Simulation summary

bare W(110), trimethylamine adsorbed, 1.13 nm² cell, gas at 10 Pa
functional: transition-state theory on optB88-vdW//r2SCAN+rVV10
remark: not checked against measurements
log10 θ_mol,eq (fractional, non-reactive) at 250 °C: -1.3

amorphous HfO2 with 6.7 OH per nm², tetrakis(dimethylamido)hafnium adsorbed on a full inhibitor layer of trichloro(propyl)silane (bound by Si(nPr)Cl3 + H* → SiC3H7Cl2* + HCl; 2.5 per nm²), less one molecule per cell,, 1.19 nm² cell, gas at 10 Pa
functional: transition-state theory on rev-vdW-DF2//r2SCAN+rVV10
remark: not checked against measurements; one patch of a glass that a learned potential made; with estimated vibrations
log10 θ_mol,eq (fractional, non-reactive) at 250 °C: -8.2